Calculated properties

Q: What does r2SCAN give for AlAuMg (F-43m)?
A: The density is 6.95 g/cm³, the cohesive energy is 3.36 eV/atom and the states at Fermi level is 0.384 per eV per atom.

Task: estimate the r²SCAN+U result for Na2NiRuO6 (P21/c).
Answer: formation energy -1.20 eV per atom